Simulation summary

formula	symmetry	case	method	remark	surface energy [J/m2]
orthorhombic ZrTi2GeO8 (100) surface	Cmm2, No. 35	9.7 Å thick film	DFT-HSE06	-	0.86
monoclinic Li3SbNi2O6 (010) surface	C2/m, No. 12	4.5 Å thick film	r²SCAN+rVV10	-	1.68
monoclinic Pd2Au3Sn2 (100) surface	C2/m, No. 12	4.6 Å thick film	PET-OMat-S (machine-learned potential)	-	0.87
monoclinic Cs4RhO4 (010) surface	C2/m, No. 12	6.6 Å thick film	SevenNet-l3i5 (machine-learned potential)	-	0.19
tetragonal Pd8In (110) surface	I4/mmm, No. 139	11.8 Å thick film	DFT-PBEsol	-	1.88
rhombohedral SnGeSeTe (11-20) surface	R3m, No. 160	6.3 Å thick film	DFT-PBEsol	-	0.44
hexagonal ScPtNiGa (11-20) surface	P6_3mc, No. 186	10.4 Å thick film	SOGGA	doubtful: it includes the strain energy of another functional's geometry	1.78
CrAsTe	Pca21	(100) surface, 6.3 Å film	DFT (LDA)	doubtful: it includes the strain energy of another functional's geometry	0.79
tetragonal RaBe2P2 (100) surface	I4/mmm, No. 139	7.5 Å thick film	DFT-PBEsol	-	0.80
CsVCl6	F-43m	(110) surface, 14.2 Å film	HISS	doubtful: it includes the strain energy of another functional's geometry	0.04
monoclinic Fe4ZnGa (010) surface	C2/m, No. 12	4.0 Å thick film	DFT-HSE06	doubtful: it includes the strain energy of another functional's geometry	1.54
orthorhombic strontium peroxide (100) surface	Cmcm, No. 63	10.3 Å thick film	DFT-r2SCAN	-	0.44